DFT results

HSE06 predicts that WC-type HfS has a calculated electronic band gap of 0.0 eV.

r²SCAN+rVV10 gives ZrTi3W2Si4 (Amm2) an average DOS within approximately ±0.4 eV of the Fermi level of 0.412 states/eV per atom.

PBEsol predicts that an intermetallic TiCoAl(010) slab (Cmcm, orthorhombic) (film thickness 10.4 Å) has an average DOS within approximately ±0.2 eV of the Fermi level of 0.946 states/eV per atom.

HISS predicts that a neutral missing Zr atom (v_Zr) (site 2 of 3) in zirconium gallium carbide Zr10Ga6C (P-31m, trigonal) (periodic cell with 34 atoms) has an average DOS within approximately ±0.4 eV of the Fermi level of 0.510 states/eV per atom.

HSE06 gives an intermetallic MgGa5(110) slab (C2/m, monoclinic) (film thickness 3.7 Å) a calculated electronic band gap of 0.0 eV.

r²SCAN+D3(BJ) predicts that a Hg atom occupying a B lattice site (Hg_B) in chalcopyrite CuBSe2 (1 of 8 replaced) has a substitution energy of 1.0 eV.

SG4 predicts that a (100)-oriented film of calcium aluminum fluoride Ca2AlF8 (film thickness ~13 Å, plane indexed on the ordered lattice, Sr replacing the outermost Ca atoms) has an electron work function of 6.6 eV.

HSE06 predicts that a Ni atom occupying a Cr lattice site (Ni_Cr) in sodium calcium chromium hydride NaCaCrH6 (F-43m, cubic) (1 of 4 replaced) has a calculated max. energy gap near E_F of 3.417 eV, a calculated occupied-unoccupied gap of 0.000 eV, a net magnetic moment of the simulation cell (spin only) of 9.999 μB and a maximum local spin moment of 2.969 μB.

PBEsol predicts that an I atom occupying a Te lattice site (I_Te) (site 1 of 2) in Zn2Cd2SeTe3 (C2, monoclinic) (1 of 12 replaced) has a substitution energy of 0.7 eV.

LDA predicts that a neutral N-on-S antisite (N_S) in SnSc4N2S (P-6m2, hexagonal) (periodic cell with 32 atoms) has an average DOS within approximately ±0.4 eV of the Fermi level of 0.345 states/eV per atom.

PBEsol predicts that Cd2SnSe4 (I-4) has a formation energy from the elements of -0.5 eV/atom.

v2-sregTM predicts that PbSnHg2Cu4Se8 (Imm2, orthorhombic) has an average DOS within approximately ±0.4 eV of the Fermi level of 0.404 states/eV per atom.

HSE06 gives a neutral Cu-on-Nb antisite (next to 1 Cu and 13 Nb) in Nb3Cu (P4/nmm) (32-atom cell) an average DOS within approximately ±0.4 eV of the Fermi level of 0.642 states/eV per atom.

PET-MAD-S 1.6 (machine-learned potential) predicts that ZnAl2Ga2RuSc3 (Amm2, orthorhombic) has a formation energy from the elements of -0.7 eV/atom.

r2SCAN gives intermetallic IrSn (P-3m1, trigonal) an average DOS within approximately ±0.4 eV of the Fermi level of 0.387 states/eV per atom.

r²SCAN+D3(BJ) gives a neutral missing O atom (Va_O) (next to 2 Ti and 2 V) in vanadium hafnium titanium oxide V4HfTiO10 (Amm2, orthorhombic) (48-atom cell, chemical potentials of the pure elements) an energy of formation of 5.9 eV.

HSE06 predicts that the (100) surface plane of lanthanum gold gallium silicide LaAu2GaSi (P4/nmm, tetragonal) (film thickness 10.8 Å) has a calculated electronic band gap of 0.0 eV.

r2SCAN predicts that intermetallic ScNi2Pt3 (Cmmm, orthorhombic) (remark: doubtful: the cell and its end members may not have kept one structure) has a ScNi5–ScPt5 mixing energy (P6/mmm endmembers as reference) of -114.4 meV per atom.

BEEF-vdW gives a Rh2CeB2C(100) slab (I4/mmm, tetragonal) (film thickness 7.6 Å) (remark: doubtful: it includes the strain energy of another functional's geometry) a surface energy σ of 2.0 J m-2.

PBEsol predicts that an intermetallic Ni8Al(001) slab (I4/mmm, tetragonal) (film thickness 7.0 Å) has a mean nearest-neighbour distance of 2.410 angstrom, a film thickness (nucleus to nucleus) of 5.328 angstrom and a closest atom–atom distance of 2.398 angstrom.

PBEsol gives intermetallic Zr3AgZn2 (P4/mmm, tetragonal) an average DOS within approximately ±0.4 eV of the Fermi level of 0.764 states/eV per atom.

r²SCAN+SOC predicts that an intermetallic ScTi2Ga4(101) slab (I4/mmm, tetragonal) (film thickness 8.3 Å) has an average DOS within approximately ±0.2 eV of the Fermi level of 0.875 states/eV per atom.

PET-OMat-S+D3(BJ) (machine-learned potential) predicts that a Br atom occupying a S lattice site (Br_S) in potassium lithium sulfide KLiS (P63/mmc, hexagonal) (1 of 8 replaced) has a substitution energy of 0.6 eV.

rMS-RPBEl predicts that Si substituting for As in Ga4P2AsSb (Pm) (1 in 4) has a calculated occupied-unoccupied gap of 0.000 eV.